Calculated properties

With HSE06 on r²SCAN geometries, we obtain for a Ga atom (bonded to 4 O at 1.83 to 1.91 Å) in amorphous InGaZnO4 (defect-free, quenched sample 2) (remark: such values missed their lab check; a learned potential made the glass) a NQCC C_Q for Ga-71 of 17.2 MHz.